{"formula": "amorphous In-Ga-Zn-O (In:Ga:Zn = 1:3:6)", "case": "Zn atom (bonded to 4 O; 2.81 Å from the defect) at an O vacancy (charge +2; the missing O was bonded to 1 Ga and 3 Zn; nearest metals Zn at 1.7 Å, Ga at 2.3 Å, Ga at 2.6 Å, Zn at 2.8 Å and Zn at 2.8 Å)", "xc": "r²SCAN", "remark": "not checked against measurements; a learned potential made the glass; includes a lasting rearrangement of the glass; without the cell's charged background, about 0.2 eV higher per unit of positive charge; with the core hole its sign may differ", "Zn 1s XPS binding energy shift (initial-state approximation) referenced to the mean of all Zn sites in the defect-free film [eV]": 0.40, "initial-state zinc 1s core-electron binding energy minus that of the same atom without the defect [eV]": 0.11}